First-principles data

Q: What does r2SCAN give for rhombohedral NiCuO3 [R3c, #161]?
A: The calculated band gap is 0.40 eV.

Task: estimate the HSE06 result for wurtzite AlP [P63mc].
Answer: calculated band gap 2.66 eV
Experiment gives AlP (F-43m) a band gap of 2.5 eV (0 K).

Q: What does an optimally tuned hybrid with spin-orbit coupling give for LiSc2TaO6 [Pmn21]?
A: The calculated band gap is 6.37 eV.

Task: estimate the r2SCAN+U result for rhombohedral CrBF6 [R3m, #160].
Answer: calculated band gap 1.90 eV

Task: estimate the HSE06 result for tetragonal palladium(II) disulfate (PdS2O7) [I4/m, #87].
Answer: calculated band gap 2.38 eV

Task: estimate the r2SCAN+rVV10 result for tetragonal CdCo2NbP3 [P4/nmm, #129].
Answer: calculated band gap 0.00 eV

Task: estimate the HSE06 result for ZnGa3ON3 [P1].
Answer: calculated band gap 2.65 eV

Task: estimate the r2SCAN result for orthorhombic PdMn3Si [P212121, #19].
Answer: calculated band gap 0.00 eV

Q: What does r2SCAN give for triclinic Ge2Si [P-1, #2]?
A: The calculated band gap is 0.69 eV.

Task: estimate the r2SCANh result for monoclinic ScCaRbS3 [P21/m, #11].
Answer: calculated band gap 2.89 eV

Q: What does r2SCAN+rVV10 give for GaSnTaS5 [P3m1]?
A: The calculated band gap is 0.00 eV.

Task: estimate the r2SCAN+rVV10 result for monoclinic FeLa2S4 [P21/c, #14].
Answer: calculated band gap 0.67 eV